Within MACE-MPA-0 (machine-learned potential), rhombohedral ordered CuGeS0.5Te1.5 (space group R3m, #160) is found to have a volume of 22.0 Å³/atom.
BaPt4Mg (space group F-43m) was studied in LDA, where its volume equals 18.5 Å³/atom.
Within r2SCAN+SOC, Sr2Ag (space group Pnnm) (at 2 GPa) is found to have a volume of 39.8 Å³/atom.
K2LaAgI6 (space group P-3m1) was studied in r²SCAN, where its volume equals 45.3 Å³/atom.
Within GGA-PBEsol, trigonal Ti4V2CN (space group P-3m1, #164) is found to have a volume of 12.7 Å³/atom.
rhombohedral ordered HgSe0.6Te0.4 (space group R3m, #160) was studied in PET-OMAD-S (machine-learned potential), where its volume equals 31.1 Å³/atom.
Within PBEsol+D3(BJ), trigonal Cd2HgSTe2 (space group P3m1, #156) is found to have a volume of 30.0 Å³/atom.
monoclinic BiSbSTeSe (space group Cm, #8) (+2% biaxial strain in the (100) plane) was studied in rVV10, where its volume equals 30.9 Å³/atom.